The band of the antisymmetric N-C stretch of CH3 bonded to N (3 modes per cell) at the reacting site after the step O-H* + Hf(NMe2)4 → O-Hf(NMe2)3* + HNMe2 on Si0.5Ge0.5(100) with OH bonded to each dimer's Si and H bonded to its Ge, alternating from side to side along the dimer row (1.2 nm² supercell) was studied in DFT (PBEsol) (remark: one random arrangement of the alloy; the product may have lower forms), where its intensity-weighted mean harmonic frequency equals 1181 cm^-1. Within optB86b-vdW on r2SCAN geometries, an interstitial Nb atom in titanium silicon carbide (space group P6_3/mmc) (remark: not checked against measurements; a lower, disordered structure isn't counted; it pushes an atom of Ti off its site) is found to have a solution energy of Nb relative to bulk Nb of 2.64 eV. Within HSE06 hybrid DFT, a pair made of a Be dopant on a Si site and a Ga dopant on a Si site in 4H-silicon carbide (4H polytype, charge 0, spin 1/2, on the hexagonal site of Si and the hexagonal site of Si, about C1 symmetry, nucleus: Ga with 4 C at 1.97 to 2.09 Å, part of the defect, 3.57 Å from the atom with the most spin) (remark: not fully relaxed; probably depends on the cell's size; the isotropic part lacks core polarization) is found to have a smallest-magnitude principal value of the ⁶⁹Ga hyperfine tensor of -25.6 MHz, a gallium-69 hyperfine parameter along the principal axis of second-strongest coupling of -39.8 MHz and a ⁶⁹Ga principal hyperfine coupling constant (largest in magnitude) of -43.8 MHz. Within HSE06 hybrid DFT, Tc on a lattice site in cubic diamond (carbon) (net magnetization 1 μB (q = 0), 0 μB (q = -1)) (remark: such values missed their lab check) is found to have a FWHM at 0 K of the luminescence from electron capture by a centre of charge 0 of 0.13 eV and a luminescence band width at 0 K for capture of a hole by the defect with charge -1 of 0.12 eV. one Cd atom on a free-standing octahedral (1T) PtSe2 monolayer missing one Se atom from the upper face and a nearest Se atom from the lower face (adsorption geometry, 46-atom sheet under periodic boundary conditions) was studied in r2SCAN+rVV10, where its HOMO level, with the atom-side vacuum level as zero equals -5.03 eV and its lowest unoccupied eigenvalue aligned to the electrostatic vacuum potential on the atom's side equals -4.70 eV. The etch step (*N)2(*NH)SiH + HF(g) → (*N)2SiHF···*NH2 (HF adding across the Si-N back bond (to *NH)) on β-Si3N4 (0001) slab, Si-H coverage 6.0 nm⁻² and NH coverage 6.0 nm⁻² (1.50 nm² supercell) was studied in HSE06-D3(BJ)//r2SCAN+rVV10 with a CCSD(T) cluster correction (remark: r2SCAN+rVV10 missed its lab check on barriers), where its activation energy from the adsorbed state equals 1.27 eV, its saddle-point energy relative to the separated-reactant asymptote equals 0.83 eV and its ΔE‡_rev equals 0.72 eV. an N vacancy with added OH near the interface of Al2O3 on GaN(0001) (1.5 Å deep in GaN, interface 1, Ga-face (0001) GaN/Al2O3) was studied in r2SCAN meta-GGA (remark: one site in one model; shallow levels aren't counted; the passivant doesn't stay bonded at the defect), where its equilibrium trap charge state with the Fermi level at E_v of GaN equals 2 e and its stable charge state at the CBM of GaN equals 0.00 e. Interstitial S in RhSi (space group Pnma) (most stable site, S next to 1 Si and 3 Rh, host Si displaced off the lattice sites, S taken from H2S with release of H2) was studied in PBEsol on rescaled r2SCAN geometries (remark: not checked against measurements), where its solution energy without ZPE correction equals 3.88 eV and its solution energy including r2SCAN zero-point energy equals 3.82 eV. Within HISS, a Si₂Ge≡Si• centre near the interface of SiO2 on Si0.75Ge0.25(110) pseudomorphically strained to Si (0.8 Å into the Si0.75Ge0.25 from interface 2, total charge 0, reaction: Si• + HF → Si-F + H) (remark: one path at one site in one model; the released atom ends up bonded, not free; not checked against measurements) is found to have a forward barrier height of 1.57 eV, an activation energy for the reverse reaction, E_a,r of 1.40 eV and a reaction energy ΔE_r (E_FS − E_IS) of 0.17 eV. Within RPBE, a single Ni adatom on Pd(100) (remark: the same calculation in r2SCAN+rVV10 missed its lab check on barriers; the slab's magnetism may be an artefact) is found to have an adatom migration barrier for hopping in the most favourable direction of 0.826 eV and an exchange diffusion barrier with a surface atom of 0.557 eV. A pair made of a C dopant on a B site and a C dopant on a B site in cubic boron nitride (q = +1, S = 1/2, approximate Cs symmetry) was studied in r2SCAN on HSE06 geometries, where its sum of B atomic spin populations equals 0.16 electrons, its sum of C atomic spin populations equals 0.62 electrons and its sum of N atomic spin populations equals 0.22 electrons. C replacing Al at an edge-type threading dislocation with an a-type Burgers vector in aluminum nitride (space group P6_3mc) (Burgers vector 1/3⟨11-20⟩, line along [0001], glide plane (1-100), core structure: 4 ring, one defect per 10.0 Å of line) was studied in r2SCAN meta-GGA (remark: not checked against measurements), where its charge transition level ε(+1/0) at the dislocation core, relative to the bulk VBM equals 2.91 eV, its (+1/0) transition level above the bulk valence band maximum for the defect in bulk material equals 3.25 eV and its (0/-1) transition level above the bulk valence band maximum for the defect in bulk material equals 3.44 eV. Within PBEsol ΔSCF on r2SCAN+rVV10 geometries, a C atom (in C3H9Si; bonded to 3 H and Si; one of 3 alike) of reacted SiMe3Cl (split into C3H9Si (on O) and Cl (on Zr)) on clean monoclinic ZrO2(001) slab (adsorbed at an areal density of 0.93/nm²) (remark: not checked against measurements; the surface is metastable, as it has a lower form; other products may be lower) is found to have a C 1s XPS chemical shift vs. C bonded to 3 H and one Si in gas-phase TMCS of -0.92 eV. the reaction NiCp(NO)(g) + 11 O3(g) → Ni(s) + 5 CO2(g) + 3/2 H2(g) + NO(g) + 11 O2(g) + H2O(g) was studied in CCSD(T) with measured sublimation enthalpies, where its Δ_rH(298 K) equals -40.48 eV. Within B3LYP-D4/C-PCM with no outer waters, [Fe(C2H7NO)(OH)(H2O)2]+ in water (distorted trigonal bipyramidal, quintet, ligand bound by 1 alcohol OH and 1 amine N, protonated at coordinated alcohol O; ligand, in any protonation state: ethanolamine) is found to have a largest harmonic vibrational wave number ν̃ of 3833 cm^-1. Within PBEsol on r2SCAN geometries, boron interstitial in amorphous Ta39Al14N47 (relaxation started from the biggest holes in the network, averaged over sites) (remark: the same calculation in r2SCAN missed its lab check; a learned potential made the glass; some hops don't start from their lowest state; single hops understate the barrier to diffusion) is found to have an activation energy of the lowest-barrier elementary jump of 1.06 eV and a solution energy at the easiest hop's saddle against bulk B of 1.84 eV. Within HSE06 on r2SCAN geometries, an O atom (bonded to 3 In; 3.49 Å from the defect) at an O vacancy with one H 3.7 Å away (charge -1; as H on metal; the missing O was bonded to 1 In and 2 Ga; the metals nearest to the vacant site are In at 1.5 Å, In at 2.0 Å, In at 2.4 Å, In at 3.3 Å and Ga at 3.3 Å) in amorphous indium gallium oxide with an atomic In:Ga ratio of 1:1 (remark: such values missed their lab check; a learned potential made the glass; it may ionize in a larger cell; metals trap two of the electrons, and in HSE06 such forms are almost never as stable as charge +1) is found to have a ¹⁷O NMR quadrupolar coupling parameter C_Q of 5.98 MHz. Within r2SCAN+rVV10//rev-vdW-DF2, the reaction Cu(hfac)(vtms)* → Cu(hfac)* + vtms* on Al/Cu-terminated η2-CuAl(001) (axes b < c < a) (hfac: hexafluoroacetylacetonate, vtms: vinyltrimethylsilane, SiC5H12) (remark: the same calculation in rev-vdW-DF2 missed its lab check; it probably has a faster way to split; only an estimate, as no saddle converged) is found to have an activation barrier relative to the adsorbed reactant of 0.68 eV and a TS energy vs. gas-phase reactant of -3.31 eV. The band of the O-C stretch of CH bonded to two C and O (mixed with the C-C stretch of CH3 bonded to C; one mode per cell) at the reacting site after the step AlMe2(OiPr) → AlMe(OiPr)* + Me* on pristine Mo(110) slab (1.1 nm² supercell) was studied in rev-vdW-DF2 (remark: such values missed their lab check in r2SCAN+rVV10; the product may have lower forms), where its harmonic wavenumber equals 792 cm^-1. Within PBEsol ΔSCF on r2SCAN+rVV10 geometries, a surface Ga atom (bonded to 3 O, and to Cl of the adsorbate; level with the adsorbate-free surface's top heavy atom) beside intact adsorbed MoO2Cl2 on bare β-Ga2O3(010) (coverage 0.73 per nm²) (remark: its lab check passed, but had no case like this; the surface is metastable, as it has a lower form; its calibration, in a metal, may not carry over; at best metastable, as a reacted form is lower) is found to have a Ga 2p3/2 binding energy (referenced to the vacuum level of the adsorbate-free surface, calibrated to one measured line) of 1122.97 eV. A Pb dopant on a Mg site in magnesium oxide (net magnetization 1 μB (q = +1), 0 μB (q = 0)) was studied in HSE06 hybrid DFT (remark: such barriers missed their lab check, and real ones can be far lower), where its classical e⁻ capture barrier (CCD curve crossing, q_initial = +1) equals 0.99 eV, its nonradiative electron capture barrier in the Marcus approximation, charge state +1 before capture equals 1.07 eV, its E_b,p (classical, CC diagram, q = 0 before capture) equals 0.96 eV and its Marcus barrier for hole capture in charge state 0 equals 0.76 eV. Within r2SCAN meta-GGA, a Zn atom (neighbours O at 1.90, 1.98 and 1.98 Å; H at 1.67 Å; nearest metal Zn at 2.82 Å; 1.67 Å from the defect) at an O vacancy holding one H (charge +1; as H on metal; the missing O was bonded to 1 In and 3 Zn; nearest metals Zn at 1.8 Å, In at 2.1 Å, Zn at 2.5 Å, Zn at 2.6 Å and Zn at 2.9 Å) in amorphous In-Zn oxide (In:Zn = 1:3) (remark: such values missed their lab check; a learned potential made the glass) is found to have a ⁶⁷Zn NQCC (C_Q) of -14.1 MHz and an asymmetry η_Q of the quadrupole coupling tensor of 0.80. scandium trialuminide (space group Pm-3m) (ordered fcc (L1_2), tensile axis ∥ [221], σ_ij = 0 except for the axial component) was studied in DFT (PBEsol), where its σ_true at 1% tensile strain equals 1.79 GPa, its σ_true at 2.5% tensile strain equals 4.19 GPa, its σ_true at 5% tensile strain equals 7.37 GPa, its σ_true at 7.5% tensile strain equals 9.51 GPa, its σ_true at 10% tensile strain equals 10.4 GPa and its σ_true at 12.5% tensile strain equals 10.9 GPa. Within RPBE//rev-vdW-DF2, the reaction MoOCl4* → MoOCl3* + Cl* on Si-terminated Mo3Si(110) precovered with 5.2 I per nm² (1.35 nm² cell) (remark: any barrier to entering the layer is left out; only an estimate, as no saddle converged) is found to have a TS energy vs. gas-phase reactant of -0.12 eV. Within DFT-LDA, wurtzite Al0.67Sc0.33N alloyed with Hf at 8.33% of the metal sites and C at 8.33% of the non-metal sites (no applied stress, one SQS realization with cell contents Al28Sc16Hf4C4N44, uniformly poled (one domain)) (remark: not checked against measurements) is found to have an e33 piezoelectric coefficient of 3.56 C/m2, an e31 piezoelectric coefficient of -0.90 C/m2, an e15 piezoelectric coefficient of -0.18 C/m2 and an e31,f piezoelectric coefficient of a substrate-clamped film of -4.06 C/m2. Within ωB97X-D3(BJ), the product complex (PC) for the abstraction YCl3(g) + SiCl3(g) → YCl2(g) + SiCl4(g) (spin-1/2 state) is found to have a scissile Y–Cl bond distance of 5.17 angstrom, a Mayer bond order (MBO) of the Y–Cl bond cleaved during the reaction of 0.00, a r_Si–Cl (bond formed during the reaction) of 2.06 angstrom and a Si-Cl Mayer bond order (bond formed by the reaction) of 1.24. the protonolysis reaction W(CH3)6(g) + N2H4(g) → W(NH2NH)(CH3)5(g) + CH4(g) was studied in ωB97M-V//ωB97X-D3(BJ) (remark: this method missed its lab check on transition metals' reaction enthalpies), where its enthalpy of reaction at 298 K equals -131.3 kJ/mol, its ΔG_rxn (100 °C, 1 bar) equals -117.8 kJ/mol, its ΔG_rxn (200 °C, 1 bar) equals -114.5 kJ/mol, its ΔG_rxn (300 °C, 1 bar) equals -111.3 kJ/mol and its ΔG_rxn (400 °C, 1 bar) equals -108.1 kJ/mol. the O-substituted N dangling bond (two Si and one Ga back-bond) near the interface of Si3N4 grown on the polar faces of GaN (1.1 Å from the Ga-face GaN (0001) interface (interface 1) into the amorphous Si3N4) was studied in HSE06 hybrid DFT (remark: one site in one model), where its M_tot (spin) for charge state 0 equals 0.00 μB, its minimum bond length at the O atom (O–Si bond), charge state 0 equals 1.758 angstrom and its IAO charge of the O atom, charge state 0 equals -0.82 e. Within r2SCAN+rVV10//rev-vdW-DF2, AlH3Cl_ads → AlH3_ads + Cl_ads on aluminum-terminated NiAl(100) (remark: this method puts whole depositions too far uphill) is found to have a surface reaction energy ΔE, each adsorbate in its own cell of -0.16 eV. Hf diffusion along the Σ11 (113)[1-10] symmetric tilt grain boundary in fcc Cu was studied in DFT (PBEsol) (remark: the same calculation in r2SCAN missed its lab check), where its migration energy of the Hf–vacancy pair on Cu sites along [1-10] equals 1.29 eV and its migration energy of the Hf–vacancy pair on Cu sites along [33-2] equals 1.56 eV. Within r2SCAN meta-GGA, diffusion of the pair of substitutional Mn and a vacancy on Ru sites in bulk CsCl-type RuAl (remark: not checked against measurements) is found to have an activation energy for migration of 2.31 eV. Within RPBE//rev-vdW-DF2, the surface reaction RhCl3(ads) + Si(ads) → RhCl2(ads) + SiCl(ads) on Rh(111) bearing 9.9 preadsorbed Si per nm² (1.01 nm² surface supercell) (remark: the clean surface's value is doubtful) is found to have a change in transition-state energy from the clean surface, with both energies relative to the gas of -0.89 eV.